compound; case; functional; remark; reaction enthalpy at 298 K [eV]
reaction Mo(C6H6)(CO)3(g) + 3/4 CH3CH(CH3)OH(g) → Mo(s) + 5/4 C6H6(g) + 3/4 CH3C(CH3)O(g) + 3/2 CO2(g); -; ωB97M-V with measured sublimation enthalpies; this method missed its lab check; -1.80
reaction Ru(dmbd)(CO)3(g) + 5/4 CH3CH2OH(g) → Ru(s) + 5/4 dmbd(g) + 5/4 CH3CHO(g) + 3/2 CO2(g); dmbd: 2,3-dimethylbutadiene; CCSD(T) with measured sublimation enthalpies; -; 0.33